Compound, Case, Functional, Remark, Result
Ru substituting for Sc at the coincidence interface of Al3Sc(111) with Ti-terminated TiN(111), "substituting for Sc 3.6 Å from the interface plane, one solute atom per 0.87 nm², matched at 1:4 surface cells, rotated by 0°, TiN strained by -3.4% and -3.4%", r2SCAN meta-GGA, "not checked against measurements; an idealized interface, with no sites tried inside the TiN", segregation energy from substitutional solution in the Al3Sc bulk (negative when the solute is bound) -0.01 eV
Ni substituting for Sc at the Σ3 (112)[1-10] symmetric tilt grain boundary in L1_2 Al3Sc, one solute atom per 1.64 nm², RPBE, not checked against measurements, "E_seg,min (from a substitutional site in bulk Al3Sc, negative if bound) -0.91 eV"
Ru-for-Sc substitution at the coincidence-type interphase boundary between (111)-oriented Al3Sc and (0001)-oriented Ti, "one solute atom per 0.87 nm², matched at 1:4 surface cells, rotated by 0°, Ti strained by -1.6% and -1.6%", DFT (PBEsol), "not checked against measurements; an idealized interface, with no sites tried inside the Ti", "E_seg,min (from a substitutional site in bulk Al3Sc, negative if bound) -1.42 eV"